DFT results

low-density amorphous InGaZnO$_{4}$ (4.75 g/cm³), In atom (bonded to 5 O; 2.84 Å from the defect) at an O vacancy (charge +2; the missing O was bonded to 2 In and 1 Ga; nearest metals Ga at 2.0 Å, In at 2.4 Å, Zn at 2.8 Å, Ga at 2.8 Å and In at 2.8 Å) by r²SCAN (remark: such values missed their lab check, which had only other elements; a learned potential made the glass; includes a lasting rearrangement of the glass) -> quadrupole coupling C_Q of ¹¹⁵In 361 MHz, field-gradient asymmetry η 0.59